Simulation summary

dielectric-dependent range-separated hybrid r²SCAN run on tellurium atom replacing sulfur in a free-standing 2H-MoS2 monolayer finished: thermodynamically stable charge state with the Fermi level at mid-gap = 0.00 e, sole stable charge state = 0.00 e